Calculated properties

compound, system, theory, remark, result
"thermal (plasma-free) ALD of W on W(110), WOF4 + NH3 chemistry", "doses: 10 Pa for 2 s then 100 Pa for 10 s, with 5 s purges", a mean-field microkinetic model on rev-vdW-DF2 (worse than guessing on published processes), "this model missed its lab check; saturation is unsure, as dense layers rebuild the surface; no growth of W, with solid W2N favoured; that may be false, as this functional puts deposition too far uphill", net W gain per ALD cycle at a substrate temperature of 100 °C 0.00 atoms/nm²; net W gain per ALD cycle at a substrate temperature of 200 °C 0.00 atoms/nm²
amorphous Ta2O5 surface at a coverage of 4.7 OH per nm², "N atom (in C6H19N3OTa; bonded to 2 C and Ta; one of 3 alike) of the adsorbed product of the step O-Ta(NMe2)4* + H2O → O-Ta(NMe2)3(OH)* + HNMe2 (earlier: Ta(NMe2)5 binds at O-H and loses NMe2 as HNMe2), adsorption density 0.79 nm⁻²", HSE06 ΔSCF on r2SCAN+rVV10 geometries, "not checked against measurements; one small patch, and a learned potential made the glass; the surface is metastable, as it has a lower form; the product may have lower forms", "core-level N 1s binding-energy shift relative to N bonded to 2 C and Ta in gaseous Ta(NMe2)5, a mean over 5 such atoms 0.02 eV"
"amorphous multicomponent oxide with In, Ga and Zn cations in a mole ratio of 2:3:1", "Ga atom (bonded to 4 O at 1.82 to 1.87 Å), quenched, defect-free, sample ID 6", LAK on r2SCAN geometries, such values missed their lab check; a learned potential made the glass, ⁷¹Ga C_Q 12.0 MHz
the reaction Ti(CH3)Cl3* → TiCl3* + CH3* on Al-terminated Al3Ti(110) precovered with 5.7 C2H5 per nm², 1.4 nm² cell, RPBE//rev-vdW-DF2, "an adsorbed state may be short-lived; the program warned about an electronic state; the layer rearranges into a higher form than its reference, and a lower one may exist; a lower path may have been missed; only an estimate, as no saddle converged; the reactant is unbound in this method, so this means little", "ETS − EIS, with the adsorbed reactant as initial state 2.95 eV"